DFT results

We ran r²SCAN on Al2 Ir2 Pd1 Zn1 Zr3 (Amm2, orthorhombic) and found that its mean imaginary part of the interband dielectric function from 800 to 2500 nm is 34.
When Fe2 Pa1 Sc2 (Immm, orthorhombic) is calculated with r²SCAN, the mean imaginary part of the interband dielectric function from 800 to 2500 nm is 37.
When Ag5 Sb1 (P6̄2m, hexagonal) is calculated with r²SCAN, the mean imaginary part of the interband dielectric function from 800 to 2500 nm is 24.
When La4PtPTe2 (P2/m) is calculated with r²SCAN+rVV10, the mean imaginary part of the interband dielectric function from 800 to 2500 nm is 11.
We ran r²SCAN on Al3 Co1 Mg3 Si2 (P6̄2m, hexagonal) and found that its mean imaginary part of the interband dielectric function from 800 to 2500 nm is 11.
When Pd6 Sb1 Ti1 (P4/mmm, tetragonal) is calculated with r²SCAN, the mean imaginary part of the interband dielectric function from 800 to 2500 nm is 42.
When Y5Mo2C7 (Cmmm) is calculated with r²SCAN, the mean imaginary part of the interband dielectric function from 800 to 2500 nm is 17.
We ran r²SCAN on Sc3Ni2IrAl3 (P-62m) and found that its mean imaginary part of the interband dielectric function from 800 to 2500 nm is 41.
We ran r²SCAN on Hf1 Ta3 V8 (P3m1, trigonal) and found that its mean imaginary part of the interband dielectric function from 800 to 2500 nm is 51.
We ran r²SCAN on Pt1 Rh1 W2 (Cmmm, orthorhombic) and found that its mean imaginary part of the interband dielectric function from 800 to 2500 nm is 35.
When Ge6 Sc1 V6 (P6/mmm, hexagonal) is calculated with r²SCAN, the mean imaginary part of the interband dielectric function from 800 to 2500 nm is 45.
When Au5 Bi1 Pd4 (C2/m, monoclinic) is calculated with r²SCAN, the mean imaginary part of the interband dielectric function from 800 to 2500 nm is 53.
When Au5 Zn3 (Cmmm, orthorhombic) is calculated with r²SCAN, the mean imaginary part of the interband dielectric function from 800 to 2500 nm is 32.
We ran r²SCAN on O1 Sc4 Sn1 (C2/c, monoclinic) and found that its mean imaginary part of the interband dielectric function from 800 to 2500 nm is 34.
When As2 Ba1 Zn1 (Cmcm, orthorhombic) is calculated with r²SCAN+rVV10, the mean imaginary part of the interband dielectric function from 800 to 2500 nm is 5.1.
We ran r²SCAN on SrCu8P4 (I4/m) and found that its mean imaginary part of the interband dielectric function from 800 to 2500 nm is 12.
When Co2 Rh1 Ta1 (P4/mmm, tetragonal) is calculated with r²SCAN, the mean imaginary part of the interband dielectric function from 800 to 2500 nm is 20.
We ran r²SCAN on As2 Ni2 Y1 (I4/mmm, tetragonal) and found that its mean imaginary part of the interband dielectric function from 800 to 2500 nm is 34.
When Sb1 Sc3 Te2 (Immm, orthorhombic) is calculated with r²SCAN+rVV10, the mean imaginary part of the interband dielectric function from 800 to 2500 nm is 5.1.
When CoGe2 (Pnnm) is calculated with r²SCAN, the mean imaginary part of the interband dielectric function from 800 to 2500 nm is 15.
When Ba2PtBi3 (Fmmm) is calculated with r²SCAN+rVV10, the mean imaginary part of the interband dielectric function from 800 to 2500 nm is 16.
When Al1 Pd1 Pt2 (P4/mbm, tetragonal) is calculated with r²SCAN, the mean imaginary part of the interband dielectric function from 800 to 2500 nm is 36.
When LaRh6GeSb3 (P-6m2) is calculated with r²SCAN, the mean imaginary part of the interband dielectric function from 800 to 2500 nm is 23.
When Ag5BiS5 (C2/m) is calculated with r²SCAN, the mean imaginary part of the interband dielectric function from 800 to 2500 nm is 11.